Simulation summary

Formula & Space group & Case & Method & Density of states within about 0.4 eV of the Fermi level [states/eV per atom] \\
\hline
Al$_2$In$_2$P$_3$Sb & Cm & - & optPBE-vdW & 0.092 \\
Sc$_3$AsTe$_3$ & P2$_1$/m & Sb incorporated on the As sublattice (Sb$_\text{As}$), 1 in 4 & AM05 & 0.216 \\